| formula | system | functional | remark | Q_Bader of C (ground state) [e] | net Bader charge of the core-ionized carbon atom, core-hole charge included [e] | adsorbate Bader electron gain in the core-hole state (overstates charge transfer) | range of initial-state C 1s core-level shifts among like atoms (max − min) [eV] |
|---|---|---|---|---|---|---|---|
| α-cristobalite SiO2(101) slab with single (Q3) silanols at a coverage of 4.9 nm⁻² | C atom (in C8H21HfN2; bonded to 2 H, N and C; C-N 1.46 Å, C-C 1.53 Å; one of 3 alike) of the adsorbed product of the step O-Hf(NEt2)3* → O-HfH(NEt2)2* + EtN=CHMe (earlier: Hf(NEt2)4 binds at O-H and loses NEt2 as HNEt2), adsorbate coverage of 0.61 per nm² | r2SCAN on r2SCAN+rVV10 geometries | the product may have lower forms | 0.39 | -0.73 | 0.08 | 0.14 |